unpassivated, adsorbate-free Ge(001) surface, 2×1, reaction H2Se(g) → SeH* + H* (dissociative adsorption) at the two atoms of one dimer (bare Ge and bare Ge), 2.56 nm² cell
functional: r2SCAN+rVV10
length of the newly formed Se-Ge bond in the product: 2.38 Å
length of the newly formed H-Ge bond in the product: 1.54 Å